Calculated properties

At the r²SCAN+rVV10 level, a surface Pd atom (bonded to H and 9 Pd; level with the adsorbate-free surface's top heavy atom; one of 3 alike) beside the adsorbed product of the step NH3 → NH2* + H* (NH3 dissociates at a bond to H) on bare Pd(111) (coverage 0.95 per nm²) (remark: the product may have lower forms) shows a d(Pd–H) of 1.79 Å, a lower end of the Pd–Pd bond-length range of 2.73 Å and a largest bonded Pd–Pd distance of 2.82 Å.
At the r2SCAN level, an In atom (bonded to 5 O; to 6 O without the defect; 2.68 Å from the defect) at an O vacancy (charge +2; the missing O was bonded to 4 In; nearest metals In at 2.1 Å, In at 2.3 Å, In at 2.6 Å, In at 2.7 Å and In at 3.3 Å) in amorphous In₂O₃ (remark: not checked against measurements; a learned potential made the glass; without the cell's charged background, about 0.2 eV higher per unit of positive charge; with the core hole its sign may differ) shows an initial-state ΔBE(In 1s) vs. the In mean in the defect-free film of 0.33 eV and an initial-state In 1s core-level shift (CLS) from the same atom's binding energy in the pristine structure of 0.39 eV.
According to HSE06, the H–vacancy complex (Hᵢ–V(Si)) in zinc blende GeSi (chemically ordered alloy, total spin moment of 0 μ_B in the +1 charge state and 1 μ_B in the 0 charge state) (remark: such energies were too low in their lab check) has a vertical emission energy for radiative capture of an electron by the defect in charge state +1 of 0.84 eV and an E_abs for hole photoemission to the valence band from q = +1 (vertical) of 0.25 eV.
According to rev-vdW-DF2, the band of the bend of OH bonded to Si (mixed with the Si-O stretch of OH bonded to Si; motion of the slab's own bonds; the higher in wavenumber of 2 such; 4 modes per cell) at the reacting site before the step O-SiMe3* + BCl3 → O-BCl2* + SiMe3Cl (earlier: SiMe3(NMe2) binds at O-H and loses NMe2 as HNMe2) on SiO₂(101) (α-cristobalite, 4.9 single silanols/nm²) (cell covering 1.6 square nanometres) (remark: not checked against measurements) has a per-cell infrared absorption intensity for light polarized normal to the surface of 31 km/mol.
At the PBEsol on r²SCAN geometries level, Pt in an interstitial position (Ptᵢ) in Mo₂N in I4₁/amd (remark: not checked against measurements; the host's order may not be its lowest; the perfect host can distort, which makes this less sure; a lower, disordered structure isn't counted) shows a dissolution energy of Pt, referenced to bulk Pt of 4.40 eV.
At the HSE06 ΔSCF level, an Al atom (bonded to 4 O at 1.73 to 1.86 Å; 4.3 Å from the defect's centre; 3.2 Å into the amorphous Al2O3 from the interface) at a Si dangling bond (backed by two Si and one O) (charge -1; 0.6 Å into the Si from the interface) in a stack of Al₂O₃/Si(001) (remark: atoms' shifts narrowly missed their lab check; one small model of the interface; the frozen core made Al's shifts 12% off in test molecules) shows an Al 2p chemical shift from the average binding energy in the bulk-like region of the amorphous Al₂O₃ in the absence of the defect of -0.88 eV.
At the r²SCAN on PBEsol geometries level, randomly distributed substitutional Pt on W sites in W in Im3̄m (3.0 for every 100 atomic sites of the perfect crystal) shows a Fermi-level DOS per atom of 0.48 states/(eV atom).
At the r2SCAN level, the Li–Ag complex (Liᵢ–Ag(Zn)) in B4 OZn (charge 0, Cs symmetry, local vibrational mode: the 3rd highest of 6, in a phonon gap) (remark: its lab check passed, but had no case like this) shows a harm. freq. of 367 cm⁻¹.
At the PBEsol (partly with r²SCAN force constants) + T-matrix and Boltzmann transport level, Au in an interstitial position (Auᵢ) in zinc blende AsGa (defect charge +1, conc. 1E20 cm-3, temp. 300 K, relaxation-time approx., w/o free-carrier scattering) (remark: the same calculation in r2SCAN missed its lab check on dopants that give free carriers; the defect's scattering is probably a little low; rough, as an atom is too loosely held to be harmonic) shows a ν at 50% cumulative κ_L of 1.8 THz and a MFP below which phonons contribute 50% of the lattice thermal conductivity of 63 nm.
At the r²SCAN-D4/SMD//B3LYP-D4 with no outer waters level, the aqueous conversion of [NbO(C2H3O2)(C2H4O2)(OH)2(H2O)] (distorted octahedral, singlet, ligand bound by 2 carboxyl O, protonated at carboxyl O) to [NbO(C2H3O2)(C2H4O2)(OH)2] (octahedral, singlet, ligand bound by 3 carboxyl O, protonated at carboxyl O) (balanced by liquid water; ligand, in any protonation state: acetate) (remark: not checked against measurements) shows a ΔG°(25 °C) of 8.8 kJ/mol.
According to r²SCAN ΔSCF on r²SCAN+rVV10 geometries, a Sn atom (bonded to 4 N, and to 2 O of the surface) of intact adsorbed Sn(NMe2)4 on clean m-ZrO₂(1̄11) (coverage = 0.75/nm2) (remark: not checked against measurements) has a Sn 3d5/2 BE shift referenced to Sn bonded to 4 N in the free tetrakis(dimethylamino)tin molecule of -0.56 eV, an initial-state part of the Sn 3d5/2 shift (relative to Sn bonded to 4 N in gaseous Sn(NMe2)4) of 0.50 eV and a final-state (screening) part of the Sn 3d5/2 shift (relative to Sn bonded to 4 N in gaseous Sn(NMe2)4) of -1.06 eV.
According to rev-vdW-DF2, the band of the Al-N stretch of NH2 bonded to Al (one mode per cell) at the reacting site after the step N-H* + Hf(NEtMe)4 → N-Hf(NEtMe)3* + HNEtMe on AlN(10-10), with one NH2 on each top Al and one H on each top N (0.9 nm² cell) (remark: the product may have lower forms) has a bond length averaged over the stretching bonds of 1.839 Å.
At the r²SCAN+rVV10 level, the band of the W-Cl stretch of Cl bonded to W (one mode per cell) at the reacting site after the step WCl5 → WCl4* + Cl* on pristine Ir(111) (cell covering 1.0 square nanometres) (remark: not checked against measurements; this method's intensities are noisy here, and weak ones by twofold or more; the product may have lower forms) shows a per-cell infrared absorption intensity for light polarized normal to the surface of 23 km/mol.
At the LAK on r²SCAN geometries level, an O atom (bonded to 2 In and 2 Zn; 3.27 Å from the defect) at an O vacancy holding one H (charge +1; as H on metal; the missing O was bonded to 1 In and 3 Zn; nearest metals Zn at 2.0 Å, Zn at 2.2 Å, In at 2.6 Å, Zn at 2.7 Å and Zn at 3.2 Å) in amorphous indium zinc oxide with an atomic In:Zn ratio of 1:5 (remark: such values missed their lab check; a learned potential made the glass) shows a ¹⁷O quadrupolar coupling constant C_Q of -2.27 MHz.
According to r²SCAN molecular dynamics, the recoil ejection of HfF3 from the surface of reconstructed bare monoclinic HfO₂(001) with O then replaced by 2 F at 2.8 per nm² (30.52 eV recoil along the outward surface normal applied to HfF₃ as a unit, bridging ligands included, 4 Hf-O and 3 F-Hf surface bonds, Hf 1.60 Å beneath the topmost atom, 1.06 nm² supercell, T = 0 K, single MD trajectory) has a magnetic moment summed over the atomic spheres of the HfF₃ at 92.49 fs of 0.00 μB, a magnetic moment summed over the atomic spheres of the HfF₃ at 109.76 fs of 0.00 μB, a magnetic moment summed over the atomic spheres of the HfF₃ at 129.3 fs of 0.00 μB, a magnetic moment summed over the atomic spheres of the HfF₃ at 148.64 fs of 0.00 μB, a magnetic moment summed over the atomic spheres of the HfF₃ at 173.13 fs of 0.00 μB and a magnetic moment summed over the atomic spheres of the HfF₃ at 197.13 fs of 0.00 μB.
According to TASK, oxygen vacancy near the a-ZrO₂/a-Al₂O₃ interface (distance to interface 1 = 0.1 Å, in a-Al₂O₃, nearest neighbors 2 × Al, 1 × Zr) (remark: one site in one model; includes a wider rearrangement of the stack; not converged with the cell's size; a lower structure may be missing; the same calculation in HSE06 missed its lab check) has a +2/0 trap level above the valence band edge of amorphous ZrO₂ of 3.66 eV.
According to HSE06 on r²SCAN geometries, an O atom (bonded to 1 Ga and 3 Zn; 3.94 Å from the defect) at interstitial H (charge -1; as a hydroxyl; nearest metals Ga at 2.4 Å, Zn at 2.5 Å, Zn at 2.5 Å, Ga at 2.8 Å and Ga at 3.0 Å) in amorphous gallium zinc oxide with an atomic Ga:Zn ratio of 1:1 (remark: such values missed their lab check; a learned potential made the glass; metals trap two of the electrons) has a ¹⁷O quadrupolar coupling constant C_Q of -1.79 MHz.
According to r2SCAN, a Zn atom (bonded to 4 O; 3.15 Å from the defect) at interstitial H (charge -1; as H on metal; nearest metals Zn at 1.6 Å, Zn at 1.7 Å, Zn at 2.9 Å, Zn at 3.1 Å and Ga at 3.2 Å) in amorphous Ga-Zn oxide (Ga:Zn = 1:2) (remark: such values missed their lab check; a learned potential made the glass; usually not the lowest form at this charge; the sign means little, as η is near 1) has a ⁶⁷Zn quadrupolar coupling constant C_Q of -15.7 MHz and a η_Q of 0.98.
At the HSE06-D3//r²SCAN+rVV10 level, acetylacetone (enol) adsorbed on hydroxylated MgO(111), with 13.1 bridging OH per nm² (coverage 1.09 per nm², reacted: split into C5H7O2 (unbound) and H (on O), 1 O-H bond opened) (remark: not checked against measurements; other products may be lower) shows an E_ads for reactive adsorption from the gas phase (negative if exothermic) of -0.85 eV.
At the TASK on r²SCAN geometries level, CdSe:I (wurtzite, P6₃mc) with I replacing 1.39% of the Se atoms (2.4×10²⁰ cm⁻³) (regular array of uncharged dopant atoms, r2SCAN+rVV10-optimized cell of the undoped host, spin-orbit effects omitted) (remark: not checked against measurements) shows a root-mean-square matrix element for electron scattering by dopants, multiplied by the cell volume, at wavevector transfer 0.30 Å⁻¹ and 0.56 eV from the band edge of 130 eV Å³.
At the HSE06 ΔSCF on r²SCAN+rVV10 geometries level, a W atom (bonded to 6 F, and to Ge of the surface) of intact adsorbed WF6 on unpassivated germanium (100) in the p(2×2) tilted-dimer structure (coverage = 0.78/nm2) (remark: not checked against measurements; partly dissociated, with a bond stretched by over 18%; less sure, as electrons probably drifted into a level that the hole pulls down; less sure for a transition metal in a compound) shows a W 4f7/2 CLS relative to W coordinated to 6 F in an isolated WF₆ molecule of -5.74 eV.
At the TASK level, the V_O + 2H defect close to the β-Ga₂O₃(2̄01)/amorphous Al₂O₃ interface (z = 0.7 Å into amorphous Al₂O₃, with z = 0 at interface 2) (remark: one site in one model; a metastable level in HSE06; the passivant doesn't stay bonded at the defect; its depth differs with its charge; the same calculation in HSE06 missed its lab check) shows an ε(+4/+3) − E_VBM(β-Ga₂O₃) of 3.05 eV and an ε(+3/+2) − E_VBM(β-Ga₂O₃) of 1.32 eV.
At the PBE0-D3(BJ) on a saddle from the learned potential OrbMol-v2 level, the gas-phase oxidative addition NbHCp2 + HCl → NbH2Cp2Cl (remark: not checked against measurements; DFT didn't confirm this saddle) shows a transition-state electronic energy relative to the separated reactants, triplet path of 159.4 kJ/mol.
At the HSE06 on r²SCAN+rVV10 geometries level, cation-codoped polar orthorhombic ZrO₂ containing Zn (3.12% of cation sites) and Mo (3.12% of cation sites) (cell relaxed to zero stress, single Zr₃₀ZnMoO₆₄ SQS, all units switched together via the tetragonal structure) (remark: not checked against measurements) shows a polarization reversal barrier of 19.8 meV per formula unit.
According to rev-vdW-DF2, Al(CH₃)F* → Al(CH₃)* + F* on Al/Ru-terminated RuAl(110) has a d(Al–F) at the transition state for the bond being cleaved of 2.81 Å, a magnitude of the TS imaginary frequency with the slab atoms held fixed of 62 cm⁻¹, a q_Bader(ads) at the TS of 0.23 e and a zero-point vibrational energy correction to the forward reaction barrier of -0.03 eV.
According to rev-vdW-DF2, Sc_Si in NiSi₂(111) (Si termination, depth 1.4 Å) (remark: this method missed its lab check on pure metals) has an E_sub (Sc replacing Si, solid Sc and Si as references) of 0.01 eV and a solute segregation energy (zero at the corresponding site 4.6 Å deep, negative where this site is more stable) of 0.66 eV.
At the r2SCAN level, nitrogen vacancy near the interface of (0001)-oriented GaN with Al₂SiO₅ (0.8 Å from the Al₂SiO₅/N-face GaN(0001̄) interface (interface 2), on the GaN side) (remark: one site in one model; shallow levels aren't counted; includes a wider rearrangement of the stack) shows a q(E_F = E_VBM), GaN of 3 e and a lowest-energy charge state with the Fermi level at the GaN CBM of 1 e.
According to r2SCAN, a Zn atom (bonded to 4 O; 3.64 Å from the defect) at interstitial H (charge -1; as H on metal; nearest metals Zn at 1.6 Å, Zn at 1.7 Å, Zn at 3.1 Å, Zn at 3.5 Å and Ga at 3.5 Å) in amorphous gallium zinc oxide with an atomic Ga:Zn ratio of 1:5 (remark: such values missed their lab check; a learned potential made the glass; usually not the lowest form at this charge; includes a lasting rearrangement of the glass) has a ⁶⁷Zn quadrupolar coupling constant C_Q of -15.1 MHz and a η_Q of 0.81.
At the rev-vdW-DF2 level, H2 adsorbed on Ni-terminated δ-Ni2Si(100) (axes b < a < c) precovered with 13.4 Si per nm² (1.05 nm² cell) (remark: this method missed its lab check on clean surfaces; it binds differently on the clean surface) shows a change in E_ads with respect to the pristine surface (positive = less strongly bound) of 0.50 eV.
At the r2SCAN level, the H-decorated Ge dangling-bond defect (two Ge-Ge back bonds, one Ge-O back bond) close to the Ge(001)-GeO₂ interface (Ge side of interface 1, d = 0.8 Å) (remark: one site in one model; this method missed its lab check) shows a length of the Ge-H bond, charge 0 of 1.511 Å, a harmonic Ge–H stretching wavenumber in charge state 0 of 2215 cm⁻¹, an anharmonic Ge-H stretch wavenumber, charge state 0 of 2149 cm⁻¹, a harmonic Ge–D stretching frequency, charge state 0 of 1578 cm⁻¹ and a ν_anh(Ge-D), charge 0 of 1544 cm⁻¹.
According to r²SCAN molecular dynamics, the recoil ejection of N from the surface of TiN(111), with a full layer of F in the places of the next N (N atom 2.45 Å below the topmost atom, with 6 N-Ti bonds to the surface, 17.59 eV recoil along the outward surface normal, 0.93 nm² cell, 0 K, single trajectory) has a normal component of the N kinetic energy after 37.02 fs of 1.89 eV, a normal component of the N kinetic energy after 48.81 fs of 1.17 eV, a normal component of the N kinetic energy after 60.76 fs of 0.87 eV and a normal component of the N kinetic energy after 77.08 fs of 0.71 eV.
At the DD-r²SCAN + one-dimensional multiphonon theory with HSE06 coupling level, substitutional Re on the Cd site (ReCd) in zinc blende CdTe (total magnetic moment 4 μB for q = +1 and 5 μB for q = 0, metastable configuration at q = +1) (remark: from an extrapolated curve; such values missed their lab check badly, and real capture can be far faster) shows a hole capture cross section by direct multiphonon emission at room temperature for the defect in charge state 0 of 2.1e-17 cm².